Bi2Sb2STe5 (space group C2/m)
functional: PBE+D3(BJ)
a-axis length: 19.97 Å
cell length b: 4.264 Å
unit-cell parameter c: 7.366 Å
volumetric mass density: 7.100 g/cm^3
nearest-neighbor distance averaged over all atoms: 3.010 Å
interaxial angle β in the conventional cell: 96.70 deg